Computed values

When an Al atom (in AlCl; bonded to Cl, and to 3 O of the surface) of the adsorbed product of the step O-H* + O-AlMeCl* → (O)2AlCl* + CH4 (earlier: AlMe2Cl monomer binds at O-H and loses Me as CH4) on hydroxylated α-Al2O3(0001), with 15.3 bridging OH per nm² (coverage 0.73 per nm²) is calculated with PBEsol ΔSCF on r2SCAN+rVV10 geometries (remark: its lab check passed, but had no case like this; its calibration, in a metal, may not carry over; the product may have lower forms), the Al 2p3/2 XPS binding energy referred to the vacuum level of the surface before adsorption and calibrated to a single measured peak is 77.86 eV.